DFT results

Q: What does HSE give for hexagonal ordered Zr0.5Ti0.5B2(11-20) surface in P6/mmm (6.2 Å thick) (remark: doubtful: it includes the strain energy of another functional's geometry)?
A: The surface energy σ is 3.97 J m-2.

Task: estimate the HSE result for Ce2Si7 in Cmmm.
Answer: near-Fermi-level density of states (DOS, window half-width ≈ 0.4 eV) 0.550 states/eV per atom

Task: estimate the HSE result for hexagonal magnesium nitride Mg3N2(10-10) surface in P6_3/mmc (12.0 Å thick).
Answer: mean nearest-neighbour distance 2.044 Å, extent of the slab's atomic coordinates along the surface normal 10.81 Å and minimum interatomic distance 1.930 Å

Task: estimate the RS-DDH result for a neutral zinc-on-cadmium antisite (site 2 of 2) in tetragonal magnesium cadmium zinc sulfide MgCd2ZnS4 in I-4 (calculated in a cell of 32 atoms).
Answer: calculated width of the largest electronic gap close to E_F 3.104 eV and calculated HOMO-LUMO gap 3.104 eV

Q: What does HSE03 give for tetragonal intermetallic Sc4MoAl3 in I4/mmm?
A: The Voigt–Reuss–Hill shear modulus is 58.93 GPa, the VRH Young's modulus is 145.8 GPa, the elastic stiffness constant C11 is 193.1 GPa, the elastic stiffness constant C12 is 13.30 GPa, the elastic stiffness constant C13 is 69.92 GPa and the elastic stiffness constant C33 is 140.6 GPa.

Task: estimate the r²SCAN result for substitutional gold on the magnesium site in tetragonal magnesium hafnium nitride MgHfN2 in I4_1/amd (site fraction 1/8).
Answer: energy of substitution 5.69 eV

Q: What does MACE-MPA-0 (machine-learned potential) give for tetragonal intermetallic V5Cr4Zn(110) surface in P4/mmm (6.2 Å thick)?
A: The surface energy σ is 2.49 J m-2.

Q: What does GGA-PBEsol give for a (001) film of NiCu (about 12 Å thick, with Ru for the outermost Cu)?
A: The mean nearest-neighbour distance is 2.463 Å, the separation of the outermost nuclei along the surface normal is 10.75 Å and the d_NN between a substituted site and the rest of the film is 2.494 Å.

Q: What does GGA-PBEsol give for Hf2CSb in P63/mmc?
A: The lowest ω_opt(Γ) (< 0 if imaginary) is 59.12 cm-1.

Q: What does GGA-PBEsol give for monoclinic barium iridium oxide Ba2Ir3O8 in C2/m?
A: The average volume per atom is 14.8 Å^3/atom.

Q: What does DFT-LDA give for cubic intermetallic Mo6NiRh in Pm-3?
A: The average volume per atom is 14.2 Å^3/atom.

Q: What does MS-B86bl give for a (100) film of YbCuSb2 (about 13 Å thick, with Lu for the outermost Yb)?
A: The near-Fermi-level density of states (DOS, window half-width ≈ 0.2 eV) is 0.430 states/eV per atom.

Task: estimate the HSE result for the (100) surface of In2AsSb in P4/nmm (8.5 Å film) (remark: doubtful).
Answer: electron work function 4.53 eV

Q: What does GGA-PBEsol give for monoclinic intermetallic Zr2CdAu in P2_1/m?
A: The average volume per atom is 20.2 Å^3/atom.

Task: estimate the SevenNet-l3i5 (machine-learned potential) result for tetragonal intermetallic Hf4Rh3Zn in I4/mmm.
Answer: average volume per atom 17.8 Å^3/atom

Q: What does PET-MAD-S 1.6 (machine-learned potential) give for tetragonal hafnium palladium hydride Hf2PdH2(101) surface in I4/mmm (6.1 Å thick)?
A: The surface energy σ is 2.06 J m-2.

Task: estimate the HSE result for substitutional niobium on the scandium site in tetragonal intermetallic Sc2PdCu2 in P4/mbm (site fraction 1/12).
Answer: near-Fermi-level density of states (DOS, window half-width ≈ 0.4 eV) 0.591 states/eV per atom

Q: What does HSE03 give for substitutional selenium on the tellurium site in monoclinic niobium telluride Nb5Te in C2/m (site fraction 1/4)?
A: The near-Fermi-level density of states (DOS, window half-width ≈ 0.4 eV) is 0.596 states/eV per atom.

Task: estimate the PBEsol+DMFT result for a neutral oxygen interstitial defect in hexagonal manganese iron germanide MnFe6Ge in P-6m2 (calculated in a cell of 24 atoms).
Answer: maximum dynamically screened moment of a d shell in the paramagnetic state 3.124 μB and largest instantaneous d-shell magnetic moment 3.414 μB

Q: What does DFT-LDA give for a sheet of SnSSe in P63mc (1 layer) (remark: doubtful)?
A: The E_vac − E_CBM is 5.67 eV.

Task: estimate the GGA-PBEsol result for monoclinic indium manganese iodide InMnI3(001) surface in C2/m (10.6 Å thick) (remark: not the ground state).
Answer: E_vac − E_CBM 4.15 eV

Task: estimate the HSE result for a neutral lithium interstitial defect in trigonal calcium indium gallium fluoride CaInGaF6 in P312 (calculated in a cell of 27 atoms).
Answer: calculated width of the largest electronic gap close to E_F 1.643 eV, calculated HOMO-LUMO gap 1.423 eV, total magnetization of the cell 1 μB and largest atomic spin magnetic moment 0.130 μB

Task: estimate the r²SCAN+D4+SOC result for substitutional silicon on the copper site (site 2 of 2) in tetragonal Cu3SbSe4 in I-42m (site fraction 1/24).
Answer: near-Fermi-level density of states (DOS, window half-width ≈ 0.4 eV) 0.381 states/eV per atom

Task: estimate the HSE result for substitutional strontium on the cobalt site (site 3 of 3) in rhombohedral Co3TeO6 in R3 (site fraction 1/12) (remark: not the ground state).
Answer: total magnetization of the cell 33 μB and largest atomic spin magnetic moment 2.695 μB

Q: What does r²SCAN-L give for a neutral boron-on-silicon antisite in T2-Ta5B2Si (32-atom supercell, referenced to the pure elements) (remark: doubtful: it includes the strain energy of another functional's geometry)?
A: The defect formation enthalpy ΔH_f is 1.25 eV.

Task: estimate the PET-OMAD-S (machine-learned potential) result for orthorhombic intermetallic Ru3Ga2Al(100) surface in Cmmm (6.3 Å thick).
Answer: surface energy σ 1.95 J m-2

Task: estimate the WC result for orthorhombic manganese chromium tungsten oxide MnCr2WO8(100) surface in Cmmm (9.5 Å thick) (remark: not the ground state).
Answer: electron work function 5.45 eV

Task: estimate the HSE result for BeGaSiN3 in Cc.
Answer: hole conductivity effective mass (directional harmonic mean) 0.788 m_0

Q: What does r²SCAN give for monoclinic barium lanthanum tantalum oxide Ba2LaTaO6 in C2/m?
A: The formation energy from the elements is -3.43 eV atom⁻¹.

Q: What does r²SCAN give for cubic intermetallic ScPtSn(110) surface in F-43m (4.5 Å thick)?
A: The surface energy σ is 1.35 J m-2.

Task: estimate the r²SCAN result for trigonal barium magnesium fluoride Ba2MgF6 in P-3m1.
Answer: m_e* 0.86 m_0

Q: What does OFR2 give for HfSnPtSe6 in Cm?
A: The hole conductivity effective mass (directional harmonic mean) is 0.476 m_0.